Computed values

N vacancy near the heterointerface of Al0.25Ga0.75N grown pseudomorphically on GaN(0001), 1.0 Å into the Al0.25Ga0.75N from interface 1, the Ga face, (0001), of GaN against Al0.25Ga0.75N, total charge +2, reaction: H in the N vacancy → the vacancy + H on a nearby anion by HISS (remark: one path at one site in one model; the products have a lower arrangement; not checked against measurements) → reverse barrier 0.96 eV, reaction energy (final less initial state) 1.68 eV
otherwise H-covered Si(110), reaction SiH3* + H* → SiH2* + H2(g) (elimination from an adsorbed fragment; the group's H leaves with the other site's H) at two bonded surface atoms (Si-SiH3 and Si-H), 1.25 nm² cell by rev-vdW-DF2//r²SCAN+rVV10 (remark: not checked against measurements; the path's product lies well above the lowest) → reverse barrier (from the adsorbed products) 0.23 eV
otherwise chlorine-terminated Ge(001) 2x1 surface, reaction BH3(g) → BH2* + H* (dissociative adsorption) at the two atoms of one dimer (bare Ge and bare Ge), 2.56 nm² supercell by HSE06-D3(BJ)//r²SCAN+rVV10 (remark: r2SCAN+rVV10 missed its lab check on barriers; other bonds change too) → reverse barrier 0.29 eV
oxygen atom at a regular site near the amorphous Al2O3/amorphous InGaZn4O7 interface, 0.2 Å into the amorphous Al2O3 from interface 1, total charge +1, reaction: O-H → H on another O, sought towards the channel's middle by HISS (remark: one path at one site in one model; not checked against measurements) → reverse barrier 1.38 eV
LaF3 (0001) surface, ligand transfer F* + Sn(acac)2 → acac* + SnF(acac), which hands acac to a top La atom (originally bonded to 9 F), 1.33 nm² supercell by HSE06-D3(BJ)//r²SCAN+rVV10 (remark: r2SCAN+rVV10 missed its lab check on barriers; a higher saddle may lie on the way; a lower path may exist; the saddle covers only a later part of the step; the saddle covers only part of the step) → reverse barrier (from the adsorbed products) 0.31 eV
α-cristobalite SiO2(101) slab terminated by 4.9 single Si–OH groups per nm² of surface, etch step (*O)3Hf(OH) + HF(g) → (*O)3HfF + H2O(g) (HF replacing OH; Hf in place of the reacting Si atom), cell area 1.63 nm² by HSE06-D3(BJ)//r²SCAN+rVV10 with a ωB97M-V cluster correction (remark: r2SCAN+rVV10 missed its lab check on barriers; a barrierless path may exist; a higher saddle may lie on the way; the saddle covers only a later part of the step; the saddle covers only part of the step) → reverse barrier (from the adsorbed products) 0.05 eV
regular Si-O bond near the interface of SiO2 on Si0.5Ge0.5(001) strained to Si, 0.6 Å into the Si0.5Ge0.5 from interface 1, total charge 0, reaction: Si-O + H2 → Si-H + H-O by r²SCAN (remark: one path at one site in one model; not checked against measurements) → reverse barrier 0.67 eV
near-interfacial V_O in an amorphous HfO2/In2O3 bilayer, both layers amorphous, 2.4 Å into the amorphous In2O3 from interface 1, total charge 0, reaction: the O vacancy + H2 → 2 H on its cations by r²SCAN+rVV10 (remark: one path at one site in one model; a route with other bond changes is lower; may include a change elsewhere in the stack; not checked against measurements) → reverse barrier 0.99 eV